DFT results

SiH3SiH2 on O-precovered Ru(0001) (11.8 O/nm²), surface cell area 1.02 nm² | rev-vdW-DF2 | net Bader charge on the adsorbate 0.37 e | work function change on adsorption -0.63 eV | highest harmonic wavenumber of the adsorbate 2192 cm-1
MoO(C2H5)Cl2 adsorbed on Mo(110) | rev-vdW-DF2 | net Bader charge on the adsorbate -1.92 e | work function change on adsorption (one adsorbate per 1.12 nm²) -0.77 eV | highest harmonic wavenumber of the adsorbate 3041 cm-1